[HSE06] BaGe2O5 [Cmce]: high-frequency dielectric constant = 3.60, optical refractive index = 1.90, optical birefringence = 0.082, normal-incidence reflectance below the band gap = 0.096, electronic polarizability volume = 10.9 Å³ per formula unit
[HSE06] Ag2Sc2HfS6 [P-31m]: high-frequency dielectric constant = 7.45, optical refractive index = 2.73, optical birefringence = 0.157, normal-incidence reflectance below the band gap = 0.215, electronic polarizability volume = 36.8 Å³ per formula unit
[r2SCAN] Sr2ScInS5 [Cmc2_1]: high-frequency dielectric constant = 5.60, ionic contribution to the dielectric constant = 10.7, optical refractive index = 2.37, optical birefringence = 0.072, normal-incidence reflectance below the band gap = 0.165, electronic polarizability volume = 30.8 Å³ per formula unit
[r2SCAN+U+rVV10 and HSE06] MoO(PO4) [P4/n]: high-frequency dielectric constant = 3.84, ionic contribution to the dielectric constant = 4.43, optical refractive index = 1.96, optical birefringence = 0.061, normal-incidence reflectance below the band gap = 0.105, electronic polarizability volume = 9.22 Å³ per formula unit
[r2SCAN+U and HSE06] NiScAlO4 [Imma]: high-frequency dielectric constant = 3.73, ionic contribution to the dielectric constant = 6.96, optical refractive index = 1.93, optical birefringence = 0.032, normal-incidence reflectance below the band gap = 0.101, electronic polarizability volume = 8.30 Å³ per formula unit
[HSE06] LuMoO4Br [P-1]: high-frequency dielectric constant = 3.68, optical refractive index = 1.92, optical birefringence = 0.087, normal-incidence reflectance below the band gap = 0.099, electronic polarizability volume = 13.5 Å³ per formula unit
[HSE06] CsMgPO4·6H2O [F-43m]: high-frequency dielectric constant = 2.20, optical refractive index = 1.48, optical birefringence = 0.000, normal-incidence reflectance below the band gap = 0.038, electronic polarizability volume = 17.1 Å³ per formula unit
[r2SCAN+U and HSE06] AgCrF6 [P-1]: high-frequency dielectric constant = 3.14, ionic contribution to the dielectric constant = 3.87, optical refractive index = 1.77, optical birefringence = 0.221, normal-incidence reflectance below the band gap = 0.077, electronic polarizability volume = 10.2 Å³ per formula unit
[HSE06] ammonium trifluoroberyllate [P2_1/c]: high-frequency dielectric constant = 1.84, optical refractive index = 1.36, optical birefringence = 0.013, normal-incidence reflectance below the band gap = 0.023, electronic polarizability volume = 4.14 Å³ per formula unit; vs experiment: NH4BeF3 (phase not stated): refractive index = 1.34 (at 589 nm)
[r2SCAN] Na2CdCl4 [Pbam]: high-frequency dielectric constant = 2.79, ionic contribution to the dielectric constant = 4.86, optical refractive index = 1.67, optical birefringence = 0.043, normal-incidence reflectance below the band gap = 0.063, electronic polarizability volume = 14.7 Å³ per formula unit
[r2SCAN and r2SCAN+rVV10] Ca2SnS4 [Pnma]: high-frequency dielectric constant = 4.40, ionic contribution to the dielectric constant = 3.64, optical refractive index = 2.10, optical birefringence = 0.133, normal-incidence reflectance below the band gap = 0.126, electronic polarizability volume = 23.5 Å³ per formula unit
[r2SCAN and HSE06] perovskite CaTcO3: high-frequency dielectric constant = 5.97, ionic contribution to the dielectric constant = 14.7, optical refractive index = 2.44, optical birefringence = 0.041, normal-incidence reflectance below the band gap = 0.176, electronic polarizability volume = 8.62 Å³ per formula unit
[r2SCAN and r2SCAN+rVV10] silver dicyanamide [P3_121]: high-frequency dielectric constant = 3.84, ionic contribution to the dielectric constant = 3.90, optical refractive index = 1.96, optical birefringence = 0.641, normal-incidence reflectance below the band gap = 0.105, electronic polarizability volume = 9.30 Å³ per formula unit
[r2SCAN and r2SCAN+rVV10] Ba4GeP4 [P-43n]: high-frequency dielectric constant = 7.92, ionic contribution to the dielectric constant = 10.5, optical refractive index = 2.81, optical birefringence = 0.000, normal-incidence reflectance below the band gap = 0.226, electronic polarizability volume = 46.8 Å³ per formula unit
[HSE06] TlLuSe2 [R-3m]: high-frequency dielectric constant = 7.32, optical refractive index = 2.71, optical birefringence = 0.168, normal-incidence reflectance below the band gap = 0.212, electronic polarizability volume = 17.7 Å³ per formula unit
[HSE06] stannic oxide [Pbcn]: high-frequency dielectric constant = 3.95, optical refractive index = 1.99, optical birefringence = 0.063, normal-incidence reflectance below the band gap = 0.109, electronic polarizability volume = 4.27 Å³ per formula unit; vs experiment: SnO2 (P42/mnm): refractive index = 2 (mean index); SnO2 (cassiterite, P42/mnm): size of the birefringence = 0.0973 (at 578 nm, 289 K); SnO2 (rutile, P42/mnm): electronic permittivity = 4